Simulation summary

When F occupying the oxygen site in a-InGaZnO4 (oxygen position formerly bound to gallium (1.89 Å), zinc (1.95 Å) and indium (2.12 Å)) is calculated with HISS (remark: a learned potential made the glass; not checked against measurements; one site in one model), the transition level (+1/−1) below Ec is -1.18 eV.